## hydroxylated rutile SnO₂(110) with 4.7 terminal and 4.7 bridging OH groups per nm², reaction O-InMe(dmp)* + H2O → O-In(OH)(dmp)* + CH4 (co-reactant's ligand exchange; following O-H* + InMe2(dmp) → O-InMe(dmp)* + CH4; the grafted In is bonded to two OH of the surface; dmp = 3-dimethylaminopropyl), 1.29 nm² cell
transition-state theory on r²SCAN+rVV10 results
remark: this method missed its lab check on barriers; a higher saddle may lie on the way; a lower path may exist; sensitive to the slab's thickness
log10 of the reaction rate per free site in s⁻¹ from the gas at 1 Torr and 100 °C: -7.3
log10 of the reaction rate per free site in s⁻¹ from the gas at 1 Torr and 200 °C: -5.3
log10 of the reaction rate per free site in s⁻¹ from the gas at 1 Torr and 300 °C: -4.0
log10 of the reaction rate per free site in s⁻¹ from the gas at 1 Torr and 400 °C: -3.0
log k (base 10, s⁻¹) referenced to the adsorbed state, T = 100 °C: -5.7
log k (base 10, s⁻¹) referenced to the adsorbed state, T = 200 °C: -1.8